First-principles data

V_O near the interface of amorphous Al2O3 deposited on monolayer MoS2, 3.7 Å from interface 1 in a-Al2O3, coordinated by 3 Al; HSE06+D3(BJ) (remark: one site in one model; shallow levels aren't counted; includes a wider rearrangement of the stack; the defect moves or rebonds away from this site; a lower structure may be missing); stable charge across the gap of monolayer MoS2: 2 e